{"formula": "Hf6FeAl2", "sg": "P-62m", "xc": "r2SCAN", "formation energy from the elements [eV atom⁻¹]": -0.26}
{"formula": "Mo2Ca3O7", "sg": "Cmc2_1", "xc": "r2SCAN+U", "formation energy from the elements [eV atom⁻¹]": -2.73}
{"formula": "thortveitite-type scandium disilicate", "xc": "r2SCAN", "formation energy from the elements [eV atom⁻¹]": -3.44}
{"formula": "AlCuP2Se6", "sg": "R3", "xc": "HSE06+D3", "formation energy from the elements [eV atom⁻¹]": -0.39}
{"formula": "Sn5SbTe4", "sg": "I4/mmm", "xc": "r2SCAN", "formation energy from the elements [eV atom⁻¹]": -0.19}
{"formula": "Li2RbAsSe4", "sg": "I-42m", "xc": "r2SCAN+rVV10", "formation energy from the elements [eV atom⁻¹]": -0.89}
{"formula": "TaZr3ScC5", "sg": "R3m", "xc": "r2SCAN", "formation energy from the elements [eV atom⁻¹]": -0.86}
{"formula": "AuSc3N", "sg": "Pm-3m", "xc": "r2SCAN", "formation energy from the elements [eV atom⁻¹]": -1.28}